crystal, symmetry, functional, remark, energy of mixing from MgHgPb2As4 and MgHgGe2As4 in the I-4 structure [meV/atom]
Mg2Hg2Pb3GeAs8, "C2, monoclinic", LDA, doubtful: it includes the strain energy of another functional's geometry, 6.841
Mg2Hg2PbGe3As8, "C2, monoclinic", LDA, doubtful: it includes the strain energy of another functional's geometry, 8.712